- intrinsic stacking fault on (1 1 1) with displacement vector 1/6[1 1 -2] in fcc Rh: RPBE (remark: not checked against measurements) stacking fault energy 0.198 J/m²